Simulation summary

According to r2SCAN on HSE06 geometries, Hf incorporated on the Y sublattice in C-type yttrium oxide (charge 0, spin 1/2, on the Y site with 6 O at a mean 2.28 Å, about C1 symmetry, nucleus: Y with 6 O at 2.24 to 2.38 Å, 3.81 Å from the atom with the most spin) (remark: hardly checked against measurements for such a metal; the orbital term is left out, and may be large; the isotropic part lacks core polarization) has an A_iso(⁸⁹Y) of -19.1 MHz and an axial component b of the ⁸⁹Y hyperfine tensor (where A∥ = a + 2b) of -2.79 MHz.
According to DD-PBE0 on HSE06 geometries, Y on Al's site next to interstitial O in alpha-Al2O3 (R-3c) (charge +2, spin 1, about C1 symmetry, nucleus: Y with 8 O at 2.07 to 2.96 Å, part of the defect, 4.21 Å from the atom with the most spin) (remark: the isotropic part lacks core polarization) has an A_iso(⁸⁹Y) of -2.69 MHz and an axial component b of the ⁸⁹Y hyperfine tensor (where A∥ = a + 2b) of -1.08 MHz.
According to HSE06 hybrid DFT, Y on Al's site next to Zr on Al's site in wurtzite AlN (P63mc) (charge 0, spin 1/2, about Cs symmetry, nucleus: Y with 5 N at 2.16 to 2.93 Å, part of the defect, 3.15 Å from the atom with the most spin) (remark: hardly checked against measurements for such a metal; the isotropic part lacks core polarization) has an A_iso(⁸⁹Y) of 2.25 MHz and an axial component b of the ⁸⁹Y hyperfine tensor (where A∥ = a + 2b) of -2.43 MHz.
According to DD-PBE0 on HSE06 geometries, the complex formed by C incorporated on the O sublattice and Y incorporated on the Zr sublattice in ordered Hf0.5Zr0.5O2 (Pc) (polar orthorhombic phase, Hf and Zr in alternate (001) planes, charge 0, spin 1/2, on the O site with 2 Hf and 1 Zr at a mean 2.11 Å, about C1 symmetry, nucleus: Y with 7 O at 2.16 to 2.99 Å and 1 C at 2.52 Å, part of the defect, 2.52 Å from the atom with the most spin) (remark: this charge is never the stable one; the isotropic part lacks core polarization) has an A_iso(⁸⁹Y) of -38.7 MHz and an axial component b of the ⁸⁹Y hyperfine tensor (where A∥ = a + 2b) of -4.50 MHz.
According to PBEsol on HSE06 geometries, the complex formed by Ti incorporated on the Hf sublattice and Y incorporated on the Hf sublattice in hafnon (hafnium silicate) (charge 0, spin 1/2, about C1 symmetry, nucleus: Y with 8 O at 2.20 to 2.43 Å, part of the defect, 2.33 Å from the atom with the most spin) (remark: the isotropic part lacks core polarization) has an A_iso(⁸⁹Y) of 1.21 MHz and an axial component b of the ⁸⁹Y hyperfine tensor (where A∥ = a + 2b) of -0.58 MHz.